Calculated properties

compound; symmetry; system; expt.; functional; remark; formation energy per atom [eV atom⁻¹]
CdMg3Se6Zn2; P3m1; -; -; revPBE; doubtful: it includes the strain energy of another functional's geometry; -0.9
Se2TaTe2Ti; Pm; -; -; optB88-vdW; doubtful: it relaxed to a cell whose proportions differ from the given one's by over 8%; -0.8
Al3Ga3N5Sb; P3m1; -; -; DFT-PBE; -; -0.6
AuCl6K2Sc; Fm-3m; -; -; LAK; doubtful: it includes the strain energy of another functional's geometry; -1.9
4H-CSi; P63mc; started as P63mc; formation enthalpy = -66.6 kJ/mol (4H); LAK; doubtful: it includes the strain energy of another functional's geometry; -0.3
Cd2MgO4Zn; P3m1; -; -; DFT (r2SCAN); -; -1.7
Cl18Hg3Pb2Si; -; 2D sheet; -; DFT-PBEsol; -; -0.7
Nb3V3Fe5Zn; R3m; -; -; DFT-PBE; -; -0.1
GaLu3O6; R3; -; -; DFT (r2SCAN); -; -3.3
HfIn2O4Pb; P-3m1; -; -; DFT-PBE; doubtful: it includes the strain energy of another functional's geometry; -1.6
Ga4Te2SeS; P3m1; -; -; PET-OMAD-S+D3(BJ) (machine-learned potential); -; -0.4
Al2GaSb3; Cmcm; -; -; DFT-PBE; -; 0.1
Mo3Ti; Pm-3n; -; -; DFT-PBEsol; -; 0.0
BiRbTe2; P63/mmc; -; -; PET-OMat-S (machine-learned potential); -; -0.6
MoO6S; P4/n; -; -; DFT-PBEsol; -; -1.4
Ge3SiO8; C2/m; -; -; SevenNet-l3i5+D3(BJ) (machine-learned potential); -; -2.0